First-principles data

| Formula | Symmetry | Case | Method | Remark | Result |
|---|---|---|---|---|---|
| NF3 on Ru(0001) precovered with 0.25 ML O in hcp sites, (2×2) cell | - | molecularly adsorbed at 0.99 per nm² | rev-vdW-DF2 | at best metastable, as a reacted form is lower in r2SCAN+rVV10 | shortest bond length between an N atom of the adsorbate and an Ru atom of the surface 2.10 angstrom |
| the reaction CCHCHCCHC* → CHCCHCHC* + C* on Rh(111) precovered with 4.0 N per nm² | - | 1.01 nm² cell | optB88-vdW//rev-vdW-DF2 | the same calculation in rev-vdW-DF2 missed its lab check on clean surfaces' barriers; the layer rearranges into a higher form than its reference, and a lower one may exist | intrinsic activation energy of the surface step, from the adsorbed reactant 1.38 eV; Ea of the reverse step, with the products adsorbed apart as the reference 1.18 eV; difference in gas-referenced transition-state energy between the covered and clean surfaces (covered − clean) 0.99 eV |
| gas-phase reaction GeMe3Br → GeMe2Br + Me | - | - | a collision-limit estimate on CCSD(T)//PBE0-D3(BJ) | not checked against measurements | upper limit of log10 k∞ (k∞ in s⁻¹) at 200 °C -18.2; upper limit of log10 k∞ (k∞ in s⁻¹) at 300 °C -11.7; upper limit of log10 k∞ (k∞ in s⁻¹) at 400 °C -7.2 |
| aqueous half-reaction [AsO(OH)3] + 2 e⁻ ⇌ [AsO2(OH)]²⁻ + H2O | - | - | ωB97M-V/C-PCM//B3LYP-D4 with no outer waters and a literature proton hydration energy | the same calculation in ωB97M-V/SMD missed its lab check | E⁰ vs. standard hydrogen electrode -0.54 V |
| the gas-phase reaction AlCl → Al + Cl | - | - | a collision-limit estimate on CCSD(T)//PBE0-D3(BJ) | not checked against measurements | upper limit of log10 k∞ (k∞ in s⁻¹) at 200 °C -39.5; upper limit of log10 k∞ (k∞ in s⁻¹) at 300 °C -30.0; upper limit of log10 k∞ (k∞ in s⁻¹) at 400 °C -23.2 |
| CN(ads) on Ti5Si3(0001), mixed Si–Ti termination | - | surface cell area 1.44 nm² | rev-vdW-DF2 | not checked against measurements; the surface itself rearranges; the program warned about an electronic state | average formation energy ΔE_form per adsorbed species at 5.6 adsorbates/nm², with gaseous CH4, NH3 and H2 as references 1.52 eV; average formation energy ΔE_form per adsorbed species at 11.1 adsorbates/nm², with gaseous CH4, NH3 and H2 as references 2.15 eV |
| amorphous-phase InGaZnO4 | - | Zn atom (neighbours O at 1.99, 2.02 and 2.16 Å; H at 1.72 and 1.96 Å; nearest metal In at 2.87 Å; 1.72 Å from the defect) at an O vacancy holding two H (charge 0; as two H on metals; the missing O was bonded to 3 In and 1 Zn; nearest metals In at 1.8 Å, Zn at 2.0 Å, In at 2.2 Å, In at 2.6 Å and Ga at 3.5 Å) | LAK on r2SCAN geometries | such values missed their lab check; a learned potential made the glass; includes a lasting rearrangement of the glass | electric quadrupole interaction constant C_Q(⁶⁷Zn) 34.7 MHz; EFG tensor asymmetry 0.55 |
| a free-standing (001) film of 6 cation layers cut from polar orthorhombic (Pca21) ZrO2 | - | polar axis c, with 1 × (NH2⁻ added on the positive face and H⁺ added on the negative face) per 27 Å² cell | r2SCAN+rVV10 | not checked against measurements; sensitive to the arrangement of H; the k-mesh can miss a band edge | bulk-referenced electron affinity (positive polarization face) 1.10 eV; electron affinity (EA) based on the bulk conduction band edge, on the face with negative polarisation charge 2.44 eV |
| clean (111) surface of copper | - | reaction CoCp2 → C10H9Co* + H* (by C-H scission; CoCp2 = bis(cyclopentadienyl)cobalt) at a full inhibitor layer of butanethiol (bound by BuSH → C4H9S* + ½ H2; 6.1 per nm²), at a gas pressure of 10 Pa, in a 1.48 nm² simulation cell | transition-state theory on rev-vdW-DF2//r2SCAN+rVV10 | not checked against measurements; a structure isn't fully relaxed; a surface atom is drawn up, over an unknown barrier; from a constrained structure, not a true saddle; includes a rearrangement of the surface; the inhibitors move aside, over an unknown barrier; with estimated vibrations | log10 of the rate constant from the adsorbed state in s⁻¹ at 250 °C -26.0 |
| Si0.5Ge0.5(100)(2×1) with two Cl per dimer (one on each atom) | - | etch step (*Ge)(*Si)(*SiCl)GeCl + Cl2(g) → (*Si)(*SiCl)GeCl2 + *GeCl (Cl2 breaking the Ge-Ge back bond), at the Ge that starts bonded to Cl at 2.16, Si at 2.40, Si at 2.47 and Ge at 2.44 Å, whose 2.44 Å bond breaks, 1.22 nm² cell | RPBE//r2SCAN+rVV10 | r2SCAN+rVV10 missed its lab check on barriers; a lower path may exist; one random arrangement of the alloy | activation barrier relative to the adsorbed reactants 1.90 eV; transition-state energy relative to the separated reactants 2.01 eV; reverse barrier height 1.95 eV; overall energy barrier (largest rise from any state to a later one) 2.01 eV |
| HfZrO4 (hafnium zirconium oxide) | Pc, #7 | Al dopant on a Zr site, polar orthorhombic phase, Hf and Zr in alternate (001) planes, charge +1, spin 1, about C1 symmetry, nucleus: Zr with 7 O at 2.00 to 2.51 Å, 2.51 Å from the atom with the most spin | HSE06 | a lower, rearranged state exists; the isotropic part is numerically unsure by about 3 MHz; the isotropic part lacks core polarization | ⁹¹Zr isotropic hyperfine coupling constant 2.27 MHz |
| trigonal YOF | - | As dopant on an Y site | r2SCAN with HSE06 band edges | - | 0–0 transition energy for electron capture starting from charge state +2 3.96 eV; reorganisation energy λ for electron capture by a centre of charge +2 2.32 eV; mean phonon energy of the q → q − 1 electron-capture transition with q = +2 63 meV; lower limit of the Huang-Rhys parameter for electron capture at q = +2 36.5; classical electron capture barrier for charge state +2 0.29 eV; PL FWHM (300 K, electron capture, initial charge +2) 0.98 eV |